orthorhombic Al3 As1 N1 P1 (space group Imm2, #44) was studied in r2SCAN, where its length of lattice vector a equals 3.676 Å, its cell length b equals 3.679 Å, its cell parameter along the c axis equals 15.14 Å, its density equals 3.257 g/cc and its mean nearest-neighbour distance equals 2.183 Å. Within r2SCAN, monoclinic As3 In4 P1 (space group Cm, #8) is found to have a length of lattice vector a of 15.87 Å, a cell length b of 4.277 Å, a cell parameter along the c axis of 7.400 Å, a density of 5.342 g/cc, a mean nearest-neighbour distance of 2.604 Å and a β (conventional cell) of 117.8 deg. Experimentally, MgO (periclase, cubic, Fm-3m) has a density of 3.6 g/cm³. NiAs-type MgO was studied in r2SCAN, where its length of lattice vector a equals 2.918 Å, its cell parameter along the c axis equals 5.166 Å, its density equals 3.514 g/cc, its mean nearest-neighbour distance equals 2.123 Å and its mean bond length at the Mg site for 6-fold coordination equals 2.123 Å. hexagonal Mo1 N6 Zr5 (space group P-6m2, #187) was studied in r2SCAN, where its length of lattice vector a equals 3.131 Å, its cell parameter along the c axis equals 16.51 Å, its density equals 7.536 g/cc and its mean nearest-neighbour distance equals 2.253 Å. tetragonal Nb1 Ru1 V2 (space group P4/mmm, #123) was studied in r2SCAN, where its length of lattice vector a equals 4.330 Å, its cell parameter along the c axis equals 3.053 Å, its density equals 8.582 g/cc, its mean nearest-neighbour distance equals 2.649 Å and its mean bond length at the V site for 8-fold coordination equals 2.649 Å. Within r2SCAN, orthorhombic Nb1 O5 V1 (space group Ama2, #40) ((001) biaxial strain, ε = +1.2%) is found to have a length of lattice vector a of 9.586 Å, a cell length b of 7.820 Å, a cell parameter along the c axis of 7.589 Å, a density of 2.614 g/cc, a mean nearest-neighbour distance of 1.702 Å and a minimum first-shell distance around V of 1.700 Å. monoclinic Ac1 Cs2 La1 S4 (space group P2/m, #10) was studied in HSE06, where its length of lattice vector a equals 7.629 Å, its cell length b equals 4.403 Å, its cell parameter along the c axis equals 8.465 Å, its density equals 4.652 g/cc, its mean nearest-neighbour distance equals 3.102 Å and its β (conventional cell) equals 107.5 deg. Within r2SCAN, trigonal La1 Lu1 O6 Y2 (space group P3m1, #156) is found to have a length of lattice vector a of 3.710 Å, a cell parameter along the c axis of 11.78 Å, a density of 6.953 g/cc, a mean nearest-neighbour distance of 2.299 Å, a minimum first-shell distance around O of 2.212 Å and a first-shell O bond distance (max.) of 3.186 Å. monoclinic C1 Ge1 Si4 (space group Cm, #8) was studied in r2SCAN, where its length of lattice vector a equals 6.288 Å, its cell length b equals 3.627 Å, its cell parameter along the c axis equals 9.020 Å, its density equals 3.180 g/cc, its mean nearest-neighbour distance equals 2.144 Å and its mean bond length at the Ge site for 4-fold coordination equals 2.314 Å. Within rVV10, trigonal Hf1 Se3 Sn1 Te1 (space group P3m1, #156) is found to have a length of lattice vector a of 3.909 Å, a cell parameter along the c axis of 12.66 Å, a density of 6.561 g/cc and a mean nearest-neighbour distance of 2.777 Å. Measurements on BaO (Fm-3m) find a = 5.52 Å (sodium chloride structure, 298 K) and a density of 6.001 g/cm³ (rock salt, 296 K, X-ray density). B1 BaO was studied in r2SCAN, where its length of lattice vector a equals 5.542 Å, its density equals 5.982 g/cc, its mean nearest-neighbour distance equals 2.771 Å and its mean bond length at the O site for 6-fold coordination equals 2.771 Å. hexagonal Au1 Ga3 Mg3 Pd2 (space group P-62m, #189) was studied in r2SCAN, where its length of lattice vector a equals 7.353 Å, its cell parameter along the c axis equals 3.231 Å, its density equals 7.595 g/cc and its mean nearest-neighbour distance equals 2.683 Å.